First-principles data

Compound, Symmetry, Method, Remark, Magnetization M [Bohr magnetons per atom]
CoFe3Sc3SnO12, P63mc, r²SCAN+U, the magnetic order is undecided, 0.00